Computed values

1. ordered ZnSe0.5Te0.5 (space group P-4m2, #115): HSE03 calculated band gap 1.62 eV; vs experimental value: ZnSe0.5Te0.5 (alloy, F-43m): band gap = 2.12 eV
2. InAlO3 (space group P63/mmc, #194): PBE cell volume per atom 11.3 A^3/atom